Simulation summary

ordered Mg0.5Hg0.5S [R-3m] by WC -> atomic volume 23.8 Å3/atom
Hf3SSe2Te3 [P3m1] by r²SCAN+D3(BJ) -> atomic volume 27.4 Å3/atom
SrZn2Bi2 [P-3m1] by r²SCAN+SOC -> atomic volume 29.3 Å3/atom
Ag2ZnSnS4 [Pc] by DFT (r2SCAN) -> atomic volume 23.0 Å3/atom
BiSbSeTe2 [P2/m] by optB88-vdW -> atomic volume 33.7 Å3/atom
ordered Sn0.25Ge0.375Si0.375 [Amm2] by DFT (r2SCAN) -> atomic volume 24.6 Å3/atom
ordered Mg0.5Zn0.5O [R3m], at 2 GPa by DFT-PBEsol -> atomic volume 11.7 Å3/atom
In7NAs6 [R3m] by DFT-PBEsol -> atomic volume 26.3 Å3/atom
LaRu [P63/mmc] by MACE-MPA-0 (machine-learned potential) -> atomic volume 25.7 Å3/atom
ordered Rb0.5K1.5NaAs [P3m1], -2% uniaxial strain along [11-20] by hybrid DFT (HSE06) -> atomic volume 33.3 Å3/atom
BaSrCuGa [R3m] by DFT-PBEsol -> atomic volume 33.9 Å3/atom
CaPt3B [P4mm] by HSEsol -> atomic volume 15.3 Å3/atom
WSi2C3 [Imm2], -0.75% uniaxial strain along [001] by BEEF-vdW -> atomic volume 11.3 Å3/atom
La4N2Te3 [C2/c] by r²SCAN+SOC -> atomic volume 29.2 Å3/atom
Cu3Al [I4/mmm] by DFT (LDA) -> atomic volume 11.6 Å3/atom
ZrNb2Si2C5 [R3m] by PET-OMat-S (machine-learned potential) -> atomic volume 13.3 Å3/atom